DFT results

HSE06-D3(BJ)//r2SCAN+rVV10 predicts that the reaction O-H* + NbF5 → O-NbF4* + HF (first ligand exchange) on hydroxylated α-Al₂O₃(0001), with 15.3 bridging OH per nm² (1.37 nm² surface cell) (remark: r2SCAN+rVV10 missed its lab check on barriers) has a transition-state energy (relative to the separated reactants) of -1.12 eV, a reverse barrier (from the adsorbed products) of 1.12 eV and an overall barrier (largest rise from any state to a later one, desorption included) of 0.78 eV.